| Crystal | System | Method | Remark | Result |
|---|---|---|---|---|
| amorphous multicomponent oxide with In, Ga and Zn cations in a mole ratio of 1:4:1 | O atom (bonded to 2 Ga and 1 Zn; 3.61 Å from the defect) at an O vacancy holding one H (charge +1; as H on metal; the missing O was bonded to 3 Ga and 1 Zn; nearest metals Ga at 1.8 Å, Ga at 2.0 Å, Ga at 2.4 Å, Zn at 2.6 Å and Ga at 3.6 Å) | LAK on r2SCAN geometries | such values missed their lab check; a learned potential made the glass | ¹⁷O quadrupolar coupling constant C_Q -4.22 MHz |
| amorphous gallium zinc oxide with an atomic Ga:Zn ratio of 1:2 | O atom (bonded to 1 Ga and 3 Zn; 2.93 Å from the defect) at interstitial H (charge -1; as H on metal; nearest metals Ga at 1.6 Å, Ga at 2.4 Å, Zn at 3.0 Å, Zn at 3.2 Å and Zn at 3.3 Å) | r2SCAN meta-GGA | such values missed their lab check; a learned potential made the glass; usually not the lowest form at this charge; includes a lasting rearrangement of the glass | ¹⁷O quadrupolar coupling constant C_Q -1.31 MHz; quadrupole asymmetry parameter η 0.87 |
| amorphous In-Zn oxide (In:Zn = 2:1) | O atom (bonded to 2 In and 2 Zn at 1.87 to 2.26 Å), defect-free, quenched sample 6 | r2SCAN with semicore states | such values missed their lab check; a learned potential made the glass | ¹⁷O quadrupolar coupling constant C_Q -2.38 MHz |
| amorphous indium gallium oxide with an atomic In:Ga ratio of 3:1 | O atom (of a hydroxyl; neighbours In at 2.15 Å (which has 5 O), In at 2.34 Å (6 O), In at 2.37 Å (6 O); H at 0.975 Å; 0.98 Å from the defect) at interstitial H (charge -1; as a hydroxyl; nearest metals In at 2.5 Å, In at 2.5 Å, In at 2.8 Å, In at 3.0 Å and In at 3.3 Å) | r2SCAN meta-GGA | such values missed their lab check; a learned potential made the glass; it may ionize in a larger cell; metals trap two of the electrons, and in HSE06 such forms are almost never as stable as charge +1; includes a lasting rearrangement of the glass | ¹⁷O quadrupolar coupling constant C_Q -5.64 MHz; quadrupole asymmetry parameter η 0.40 |
| amorphous multicomponent oxide with In, Ga and Zn cations in a mole ratio of 2:3:1 | O atom (bonded to 1 In, 1 Ga and 2 Zn; 2.81 Å from the defect) at interstitial H (charge -1; as a hydroxyl; nearest metals Ga at 2.3 Å, In at 2.7 Å, In at 2.8 Å, In at 3.1 Å and Ga at 3.2 Å) | HSE06 on r2SCAN geometries | such values missed their lab check; a learned potential made the glass; it may ionize in a larger cell; metals trap two of the electrons, and in HSE06 such forms are almost never as stable as charge +1 | ¹⁷O quadrupolar coupling constant C_Q 2.48 MHz |
| amorphous In-Ga-Zn oxide (In:Ga:Zn = 2:1:1) | O atom (bonded to 3 Ga; 3.30 Å from the defect) at an O vacancy with one H 3.1 Å away (charge -1; as H on metal; the missing O was bonded to 1 Ga and 2 Zn; the metals nearest to the vacant site are Zn at 1.6 Å, Ga at 1.6 Å, Zn at 2.2 Å, Zn at 2.6 Å and In at 3.3 Å) | r2SCAN meta-GGA | such values missed their lab check; a learned potential made the glass; the structure isn't a minimum in HSE06; it may ionize in a larger cell; metals trap two of the electrons, and in HSE06 such forms are almost never as stable as charge +1 | ¹⁷O quadrupolar coupling constant C_Q 4.36 MHz; quadrupole asymmetry parameter η 0.58 |
| amorphous multicomponent oxide with In, Ga and Zn cations in a mole ratio of 1:2:1 | O atom (bonded to 1 In, 1 Ga and 2 Zn at 1.93 to 2.07 Å), quenched, defect-free, sample ID 8 | LAK on r2SCAN geometries | such values missed their lab check; a learned potential made the glass | ¹⁷O quadrupolar coupling constant C_Q 2.73 MHz |
| amorphous gallium zinc oxide with an atomic Ga:Zn ratio of 1:5 | O atom (bonded to 1 Ga and 2 Zn; 2.79 Å from the defect) at an O vacancy (charge 0; the missing O was bonded to 2 Ga and 1 Zn; nearest metals Ga at 1.6 Å, Ga at 1.8 Å, Zn at 2.5 Å, Zn at 3.0 Å and Zn at 3.4 Å) | r2SCAN meta-GGA | such values missed their lab check; a learned potential made the glass | ¹⁷O quadrupolar coupling constant C_Q 4.94 MHz; quadrupole asymmetry parameter η 0.64 |
| amorphous In-Ga-Zn oxide (In:Ga:Zn = 1:3:6) | O atom (bonded to 1 In, 1 Ga and 1 Zn at 1.82 to 2.08 Å), defect-free, quenched sample 7 | LAK on r2SCAN geometries | such values missed their lab check; a learned potential made the glass | ¹⁷O quadrupolar coupling constant C_Q 4.60 MHz |
| amorphous form of Ga2O3 | O atom (bonded to 3 Ga at 1.82 to 1.94 Å), quenched, defect-free, sample ID 7 | r2SCAN with semicore states | such values missed their lab check; a learned potential made the glass | ¹⁷O quadrupolar coupling constant C_Q 5.30 MHz |
| amorphous multicomponent oxide with In, Ga and Zn cations in a mole ratio of 3:2:1 | O atom (bonded to 2 In and 1 Ga; 2.48 Å from the defect) at an O vacancy holding two H (charge 0; as two H on metals; the missing O was bonded to 3 In and 1 Ga; nearest metals In at 2.1 Å, Ga at 2.2 Å, In at 2.4 Å, In at 2.4 Å and Ga at 3.7 Å) | LAK on r2SCAN geometries | such values missed their lab check; a learned potential made the glass | ¹⁷O quadrupolar coupling constant C_Q 4.55 MHz |
| amorphous gallium zinc oxide with an atomic Ga:Zn ratio of 2:1 | O atom (bonded to 3 Ga at 1.89 to 1.91 Å), quenched, defect-free, sample ID 4 | LAK on r2SCAN geometries | such values missed their lab check; a learned potential made the glass | ¹⁷O quadrupolar coupling constant C_Q 4.58 MHz |
| amorphous In-Ga-Zn oxide (In:Ga:Zn = 1:1:4) | O atom (bonded to 4 Zn at 1.92 to 1.99 Å), defect-free, quenched sample 6 | r2SCAN with semicore states | such values missed their lab check; a learned potential made the glass | ¹⁷O quadrupolar coupling constant C_Q 1.70 MHz |
| amorphous indium gallium oxide with an atomic In:Ga ratio of 2:1 | O atom (bonded to 1 In and 2 Ga; to 2 In and 2 Ga without the defect; 2.89 Å from the defect) at an O vacancy (charge 0; the missing O was bonded to 2 In and 1 Ga; nearest metals Ga at 1.5 Å, In at 1.9 Å, In at 2.4 Å, In at 3.2 Å and Ga at 3.3 Å) | HSE06 on r2SCAN geometries | such values missed their lab check; a learned potential made the glass | ¹⁷O quadrupolar coupling constant C_Q 3.03 MHz |
| amorphous In-Ga-Zn oxide (In:Ga:Zn = 4:2:3) | O atom (bonded to 2 In and 1 Zn; 2.97 Å from the defect) at an O vacancy (charge 0; the missing O was bonded to 1 In, 1 Ga and 2 Zn; nearest metals Ga at 1.5 Å, Zn at 1.7 Å, Zn at 2.1 Å, In at 2.4 Å and Zn at 3.4 Å) | r2SCAN meta-GGA | such values missed their lab check; a learned potential made the glass | ¹⁷O quadrupolar coupling constant C_Q 5.24 MHz; quadrupole asymmetry parameter η 0.50 |
| amorphous indium gallium oxide with an atomic In:Ga ratio of 1:2 | O atom (bonded to 1 In and 3 Ga; 3.17 Å from the defect) at an O vacancy holding one H (charge +1; as H on metal; the missing O was bonded to 2 Ga; nearest metals Ga at 1.8 Å, Ga at 2.0 Å, Ga at 2.7 Å, In at 3.3 Å and In at 3.6 Å) | r2SCAN meta-GGA | such values missed their lab check; a learned potential made the glass; the sign means little, as η is near 1 | ¹⁷O quadrupolar coupling constant C_Q -3.61 MHz; quadrupole asymmetry parameter η 0.92 |
| amorphous gallium zinc oxide with an atomic Ga:Zn ratio of 5:1 | O atom (bonded to 2 Ga and 1 Zn; 2.88 Å from the defect) at an O vacancy with two H 2.7 and 4.2 Å away (charge +2; as one H on metal and a hydroxyl; the missing O was bonded to 3 Ga; the metals nearest to the vacant site are Ga at 2.0 Å, Ga at 2.1 Å, Ga at 2.4 Å, Ga at 2.8 Å and Ga at 3.4 Å) | HSE06 on r2SCAN geometries | such values missed their lab check; a learned potential made the glass; the sign means little, as η is near 1 | ¹⁷O quadrupolar coupling constant C_Q -4.72 MHz |
| amorphous indium zinc oxide with an atomic In:Zn ratio of 1:5 | O atom (bonded to 2 In and 2 Zn at 1.98 to 2.16 Å), quenched, defect-free, sample ID 6 | LAK on r2SCAN geometries | such values missed their lab check; a learned potential made the glass | ¹⁷O quadrupolar coupling constant C_Q 4.28 MHz |
| amorphous multicomponent oxide with In, Ga and Zn cations in a mole ratio of 2:1:2 | O atom (bonded to 2 In, 1 Ga and 1 Zn; 3.84 Å from the defect) at an O vacancy holding one H (charge +1; as H on metal; the missing O was bonded to 2 In and 1 Zn; nearest metals In at 2.1 Å, Zn at 2.5 Å, Zn at 2.6 Å, In at 2.7 Å and Zn at 3.2 Å) | r2SCAN meta-GGA | such values missed their lab check; a learned potential made the glass | ¹⁷O quadrupolar coupling constant C_Q -1.59 MHz; quadrupole asymmetry parameter η 0.16 |
| amorphous multicomponent oxide with In, Ga and Zn cations in a mole ratio of 2:1:3 | O atom (bonded to 1 In, 1 Ga and 1 Zn; 2.87 Å from the defect) at an O vacancy (charge 0; the missing O was bonded to 2 In, 1 Ga and 1 Zn; nearest metals In at 2.3 Å, In at 2.4 Å, Zn at 2.5 Å, Ga at 3.0 Å and Zn at 3.2 Å) | r2SCAN meta-GGA | such values missed their lab check; a learned potential made the glass | ¹⁷O quadrupolar coupling constant C_Q 5.08 MHz; quadrupole asymmetry parameter η 0.57 |
| amorphous form of In2O3 | O atom (bonded to 3 In at 2.11 to 2.13 Å), quenched, defect-free, sample ID 6 | r2SCAN with semicore states | such values missed their lab check; a learned potential made the glass | ¹⁷O quadrupolar coupling constant C_Q 4.49 MHz |
| amorphous InGaZnO4 of low density (5.53 g/cm³) | O atom (bonded to 1 In, 1 Ga and 1 Zn; 2.83 Å from the defect) (the higher in coupling of 2 such) at an O vacancy holding two H (charge 0; as two H on metals; the missing O was bonded to 3 In and 1 Ga; nearest metals Ga at 1.9 Å, In at 2.3 Å, In at 2.4 Å, In at 2.8 Å and Zn at 3.3 Å) | r2SCAN meta-GGA | such values missed their lab check; a learned potential made the glass; includes a lasting rearrangement of the glass; the sign means little, as η is near 1 | ¹⁷O quadrupolar coupling constant C_Q 4.04 MHz; quadrupole asymmetry parameter η 0.96 |
| amorphous indium zinc oxide with an atomic In:Zn ratio of 1:2 | O atom (bonded to 1 In and 3 Zn; 2.50 Å from the defect) at an O vacancy (charge 0; the missing O was bonded to 5 Zn; nearest metals Zn at 1.7 Å, Zn at 1.8 Å, Zn at 2.0 Å, Zn at 2.1 Å and Zn at 2.5 Å) | r2SCAN meta-GGA | such values missed their lab check; a learned potential made the glass; it may ionize in a larger cell | ¹⁷O quadrupolar coupling constant C_Q 1.79 MHz; quadrupole asymmetry parameter η 0.10 |
| amorphous indium gallium oxide with an atomic In:Ga ratio of 1:1 | O atom (bonded to 1 In and 2 Ga; 1.59 Å from the defect) at interstitial H (charge +1; as a hydroxyl; nearest metals Ga at 2.4 Å, In at 2.6 Å, In at 2.6 Å, In at 2.7 Å and In at 2.9 Å) | r2SCAN meta-GGA | such values missed their lab check; a learned potential made the glass | ¹⁷O quadrupolar coupling constant C_Q 3.10 MHz; quadrupole asymmetry parameter η 0.61 |